Calculated properties

NbAlSr2O6 (space group Fm-3m, no. 225), Se_Al, substituted fraction x = 1/4 by DFT-PBEsol -> substitutional energy 9.3 eV
CuAuV4C2 (space group P-6m2, no. 187), Zn_Cu, substituted fraction x = 1/4 by DFT-PBEsol -> substitutional energy -0.6 eV
CuNi4Ta (space group F-43m, no. 216), Pd_Ni, substituted fraction x = 1/16 by hybrid DFT (HSE06) (remark: doubtful: it includes the strain energy of another functional's geometry) -> substitutional energy 0.2 eV
RhPd2Cu9 (space group P4/mmm), Pt substituting for Pd, 1 in 8 by DFT-PBEsol -> substitutional energy -0.2 eV
Pd2Ca5 (space group P-1, no. 2), Zr_Ca (4-fold site), substituted fraction x = 1/20 by hybrid DFT (HSE06) -> substitutional energy 1.0 eV
VIr3 (space group Pm-3m), Pd substituting for V, 1 in 8 by SCAN+rVV10 (remark: doubtful: it includes the strain energy of another functional's geometry) -> substitutional energy 3.5 eV
Pd2Ti (space group I4/mmm, no. 139), Hf_Ti, substituted fraction x = 1/9 by DFT (LDA) (remark: doubtful: it includes the strain energy of another functional's geometry) -> substitutional energy -0.5 eV
Zn2Cd4S3Te3 (space group P1, no. 1), Bi_Cd (site 3 of 4), substituted fraction x = 1/8 by hybrid DFT (HSE06) -> substitutional energy 2.6 eV
NiAs-type AlAs (space group P6_3/mmc, no. 194), Nb_Al, substituted fraction x = 1/36 by DFT (r2SCAN) (remark: doubtful) -> substitutional energy -0.1 eV
L10 AlMn, Fe_Mn, substituted fraction x = 1/16 by DFT (r2SCAN) -> substitutional energy 0.2 eV
BiLi2RbCl6 (space group R-3, no. 148), Si_Bi, substituted fraction x = 1/4 by PET-OMat-S (machine-learned potential) -> substitutional energy 1.1 eV
Ga3Sc5 (space group C2/m, no. 12), In_Ga (site 2 of 2), substituted fraction x = 1/12 by DFT (r2SCAN) -> substitutional energy 0.5 eV
GaAl3N2As2 (space group Pm), Si substituting for Al (site 1 of 3), 1 in 12 by r²SCAN+D3(BJ) -> substitutional energy 2.2 eV
MoNbZr6C8 (space group C2/m, no. 12), S_C (site 2 of 4), substituted fraction x = 1/24 by PET-OMat-S (machine-learned potential) -> substitutional energy -1.0 eV
SnCdCu2STe3 (space group Cm, no. 8), Bi_Te (site 2 of 2), substituted fraction x = 1/12 by SevenNet-0 (machine-learned potential) -> substitutional energy 0.9 eV
SrZnGa (space group P63/mmc), Ni substituting for Zn, 1 in 8 by hybrid DFT (HSE06) -> substitutional energy 0.5 eV
ZnAuLaCa (space group F-43m, no. 216), Ni_Au, substituted fraction x = 1/8 by MACE-MPA-0 (machine-learned potential) -> substitutional energy 1.5 eV
Zr5Te6 (space group P-3m1), Nb substituting for Zr (site 1 of 4), 1 in 15 by PET-OMat-S (machine-learned potential) -> substitutional energy 1.5 eV
1T-TiSe2, Au_Ti, substituted fraction x = 1/9 by r²SCAN+D3(BJ)-ATM -> substitutional energy 4.9 eV
Ni2Ti2HfSi3 (space group Pm, no. 6), Cu_Ni (5-fold site), substituted fraction x = 1/8 by DFT (LDA) (remark: doubtful: it includes the strain energy of another functional's geometry) -> substitutional energy 1.0 eV
Bi3SbS3Te3 (space group Cm, no. 8), P_S (next to 3 Bi), substituted fraction x = 1/9 by HSE06+D3(BJ) (remark: doubtful: it includes the strain energy of another functional's geometry) -> substitutional energy 2.0 eV
ZnAuTi4C2 (space group P-6m2, no. 187), Al_Zn, substituted fraction x = 1/4 by r²SCAN+SOC -> substitutional energy -0.6 eV
CaBiO2I (space group Cmcm), F substituting for O, 1 in 12 by DFT (r2SCAN) -> substitutional energy 0.5 eV
GaAl3As2Sb2 (space group P-4m2), Zn substituting for Ga, 1 in 4 by PET-OMat-S+D3(BJ) (machine-learned potential) -> substitutional energy 0.5 eV